{"formula": "wurtzite GaN", "sg": "P63mc", "case": "Mn on Ga's site next to O on N's site, charge 0, spin 5/2, about Cs symmetry, nucleus: Mn with 3 N at 2.05 Å and 1 O at 2.16 Å, part of the defect and with the most spin", "xc": "PBEsol on HSE06 geometries", "remark": "transition-metal guests' couplings missed their lab check; the orbital term is left out, and may be large", "⁵⁵Mn Fermi contact parameter [MHz]": -74.6, "A_aniso(⁵⁵Mn) (A∥ = A_iso + 2A_aniso) [MHz]": -1.73}
{"formula": "diamond-cubic Ge", "sg": "Fd-3m", "case": "Mn on Ge's site, at the measured lattice, charge -1, spin 2, about Cs symmetry, nucleus: Mn with 4 Ge at 2.46 to 2.50 Å, part of the defect and with the most spin", "xc": "HSE06", "remark": "transition-metal guests' couplings missed their lab check; the orbital term is left out, and may be large", "⁵⁵Mn Fermi contact parameter [MHz]": -51.1, "A_aniso(⁵⁵Mn) (A∥ = A_iso + 2A_aniso) [MHz]": -8.68}